- TbYFe$_{4}$ [F$\bar{4}$3m, no. 216], Hf on the Y site, site fraction 1/4: DFT-PBEsol total spin moment m$_{s}$ of the cell 48.19 μB, highest spin moment of any atom 5.710 μB
- SnSiO$_{4}$ [Cmmm, no. 65], (010) surface plane, 6.4 Å thick: LAK electron affinity (EA) 5.58 eV